Calculated properties

When GaN5O14 (space group C2, no. 5) is calculated with r2SCAN + SOC, the valence-band spin-splitting energy is 1 meV and the conduction-band spin splitting Δc is 0.00 meV.

When TiFeRhPt intermetallic (space group I-4m2, no. 119) is calculated with DFT-r2SCAN, the volume dependence of the magnetic moment, ∂ln m/∂ln V is 0.81 and the bulk modulus (K) is 212 GPa.